Calculated properties

| compound | space group | case | functional | remark | result |
|---|---|---|---|---|---|
| the aqueous cleavage of the Si-Ge bond of SiH-Ge at a corner of a ten-atom cage cut from silicon and capped with H, as on a (111) face, with Si elsewhere (a cluster model of SiGe) by water | - | 3 further explicit waters, in pure water, associative path | ωB97M-V/C-PCM//B3LYP-D4 | this method missed its lab check; no saddle was found, so a constrained structure stands in for it | ΔG of TS2 vs. separated reactants (Si–Ge cleavage, 25 °C) 132.4 kJ/mol |
| RuCp2 adsorbed on AlN(0001), with OH on three in four of the top Al atoms and H2O on the rest | - | coverage 1.00 per nm², intact | ωB97M-V//r2SCAN+rVV10 | not checked against measurements; the slab has an unscreened polarization field; the surface is metastable, as it has a lower form; a bond of the surface opens | adsorption energy, negative when adsorption is favourable -0.63 eV |
| dimerized Si(100) (2×1) fully covered by NH<sub>2</sub>/H pairs, one per dimer, with the NH<sub>2</sub> groups in line along one side of the row | - | O atom (in O2Ru; bonded to Ru, and to 2 Si of the surface) of reacted RuO4 (split into ORu (on Si) and 3 × O (on Si)), coverage 0.85 per nm² | r2SCAN+rVV10 | other products may be lower | O-Ru bond distance 2.19 Å; length of the O-Si bond to the substrate 1.68 Å; perpendicular height above the outermost heavy atom of the adsorbate-free substrate -2.0 Å |
| substitutional Cl on the O site in amorphous In-Ga-O (In:Ga = 3:1) | - | at an O site originally bonded to In at 2.15 Å, In at 2.16 Å, In at 2.17 Å, In at 2.21 Å, Fermi level at the conduction band minimum, against ½Cl2 and ½O2 | DD-PBE0 | a learned potential made the glass; not checked against measurements; one site in one model; includes a lasting rearrangement of the glass | E<sub>f</sub> (q = +1) 2.18 eV |
| clean diamond C(100)(2×1), symmetric-dimer reconstruction | - | O atom (in C2H3O2; bonded to C, and to C of the surface; one of 2 alike) of reacted acetic acid (split into C2H3O2 (on C) and H (on C)), coverage 0.99 per nm² | PBEsol ΔSCF on r2SCAN+rVV10 geometries | other products may be lower | BE(O 1s) relative to E<sub>vac</sub> of the surface prior to adsorption (single-line experimental calibration) 537.61 eV |
| O vacancy near the interface of SiO<sub>2</sub> on Si<sub>0.75</sub>Ge<sub>0.25</sub>(110) strained to Si | - | 3.4 Å into the amorphous SiO2 from interface 2, at a site bonded to 2 Si | HSE | one site in one model; the carrier is trapped on other atoms nearby; its rebonding leaves an atom further out short of a bond; this method missed its lab check | isotropic HFCC (29Si) of the atom with the largest spin population, charge state +1 -242.6 MHz |
| aqueous conversion of [Ce(C2H7O7P2)(H2O)6]²⁺ (square antiprismatic, doublet, ligand bound by 2 phosphoryl O, protonated at alcohol O and phosphoryl O ×3) to [Ce(C2H7O7P2)(H2O)5]²⁺ (capped trigonal prismatic, doublet, ligand bound by 2 phosphoryl O, protonated at alcohol O and phosphoryl O ×3) | - | balanced by liquid water; ligand, in any protonation state: 1-hydroxyethane-1,1-diphosphonate | PBE0-D3(BJ)/SMD//B3LYP-D4 with no outer waters | not checked against measurements | standard Gibbs free energy change at 25 °C 2.8 kJ/mol |
| amorphous-phase Y<sub>2</sub>Si<sub>2</sub>O<sub>7</sub> | - | one N2 molecule, at one cell's lowest site, centred 2.6 Å from the nearest atom of the undisturbed glass, closest contact N to O 2.52 Å | rev-vdW-DF2 on r2SCAN+rVV10 geometries | not checked against measurements; a learned potential made the glass | solution energy (relative to the free gas, negative if bound) 0.35 eV |
| the reactant complex of the gas-phase ligand exchange SiH(N(CH3)2)3 + Al(CH3)3 → SiH(CH3)(N(CH3)2)2 + Al(N(CH3)2)(CH3)2 | - | singlet | PBE0-D3(BJ)//ωB97X-D3(BJ) | not checked against measurements | enthalpy relative to the separated reactants at 298 K -78.2 kJ/mol |
| reactant complex of the gas-phase protolysis Ru(acac)2(CO)2 + H2O2 → Ru(acac)(OOH)(CO)2 + Hacac | - | singlet; Hacac: acetylacetone (enol), acac: acetylacetonate | PW6B95-D3(BJ)//ωB97X-D3(BJ) | not checked against measurements | enthalpy relative to the separated reactants at 298 K -38.5 kJ/mol |
| 4H-carborundum | P6<sub>3</sub>mc | Si vacancy complexed with a B-for-C substitution (V<sub>Si</sub>–B<sub>C</sub>), on the hexagonal site of Si and the quasi-cubic site of C, net spin 0 μB at charge +3 and 1 μB at charge +2 | DD-r2SCAN + one-dimensional multiphonon theory with HSE06 coupling | it has rearranged away from the named sites; the spin is unsure; may be a broken-symmetry spin state; one charge is never the lowest (negative U); the repulsion is overstated; such values missed their lab check badly, and real capture can be far faster | direct MPE hole capture cross section at room temperature (initial charge +2) 7.6e-21 cm² |
| gaseous W(vtms)(CO)4⁺ | - | doublet, rearranged, cation of: tetracarbonyl(vinyltrimethylsilane)tungsten | ωB97X-D3(BJ) | - | ZPE 5.178 eV |